Task: estimate the r2SCAN+rVV10 result for the reaction [C4H9O3P]H* + Hf(NEtMe)4 → [C4H9O3P]Hf(NEtMe)3* + HNEtMe (Hf(NEtMe)4 = tetrakis(ethylmethylamido)hafnium) at a full inhibitor layer of butylphosphonic acid (bound by BuPO3H2 + OH* → PC4H10O3* + H2O; 3.3 per nm²), less one molecule per cell, on amorphous HfO2 with 6.7 OH per nm² (1.19 nm² cell) (remark: an unconfirmed saddle; one patch of a glass that a learned potential made).
Answer: TS bond length of the reacting H–N pair 1.44 Å, TS bond length of the reacting Hf–O pair 4.04 Å, TS bond length of the reacting O–H pair 1.12 Å and TS bond length of the reacting Hf–N pair 2.15 Å

Q: What does r2SCAN+rVV10 give for the reaction O-H* + Hf(NEtMe)4 → O-Hf(NEtMe)3* + HNEtMe (Hf(NEtMe)4 = tetrakis(ethylmethylamido)hafnium) at a full inhibitor layer of (dimethylamino)trimethylsilane (bound by SiMe3(NMe2) + H* → SiC3H9* + C2H7N; 2.8 per nm²) on non-crystalline SiO₂ with 4.1 surface OH groups per square nanometer (1.45 nm² cell) (remark: an unconfirmed saddle; one patch of a glass that a learned potential made; the slab has a lower form)?
A: The TS bond length of the reacting H–N pair is 1.03 Å, the TS bond length of the reacting Hf–O pair is 2.93 Å, the TS bond length of the reacting O–H pair is 2.07 Å and the TS bond length of the reacting Hf–N pair is 2.33 Å.

Q: What does r2SCAN+rVV10 give for the reaction [C4H10N]H* + Hf(NMe2)4 → [C4H10N]Hf(NMe2)3* + HNMe2 (Hf(NMe2)4 = tetrakis(dimethylamido)hafnium) at a full inhibitor layer of butylamine (bound by BuNH2 → C4H11N*; 1.7 per nm²), less one molecule per cell, on amorphous Si3N4 with 4.3 NH2 and 4.3 NH per nm² (1.16 nm² cell) (remark: one patch of a glass that a learned potential made; the slab has a lower form)?
A: The shorter reacting H-N distance at the transition state is 1.30 Å, the longer of the two H-N distances involved in the reaction at the transition state is 1.32 Å, the shorter reacting Hf-N distance at the transition state is 2.18 Å and the longer of the two Hf-N distances involved in the reaction at the transition state is 3.75 Å.